Computed values

compound & space group & system & functional & result \\
\hline
In2TeSe4 & I4/m & - & r²SCAN+rVV10 & average volume per atom 28.5 Å³ per atom \\
Sn$_{2}$(PO$_{4}$)F & P-1 & spin-unpolarized & r²SCAN+rVV10 & E$_{form}$ -2.11 eV/atom \\
Cs$_{2}$RbScF$_{6}$ & Fm-3m & - & HSE06 & theoretical band gap E$_{g}$ 8.82 eV \\
LaRhB & C2/m & - & r²SCAN & magnetic moment 0.00 Bohr magnetons per atom \\